Computed values

Within TASK, the oxygen vacancy after N addition in the near-interface region of Al₂O₃ (amorphous) on In₂O₃(001) (bixbyite) (in bixbyite In₂O₃, 0.0 Å from interface 1) (remark: one site in one model; includes a wider rearrangement of the stack; the same calculation in HSE06 missed its lab check) is found to have an ε(+3/+2) relative to the valence band maximum of bixbyite In₂O₃ of 0.93 eV, an ε(+3/0) relative to the valence band maximum of bixbyite In₂O₃ of 0.73 eV and an ε(+2/0) relative to the valence band maximum of bixbyite In₂O₃ of 0.64 eV.